Formula, Space group, Functional, Theoretical widest gap near the Fermi level [eV], Theoretical gap between filled and empty levels [eV]
HfZr3O8, "I-42m, #121", HSE06@PBE, 6.186, 6.186
In3Ga3P5As, "P3m1, #156", HSEsol, 0.794, 0.794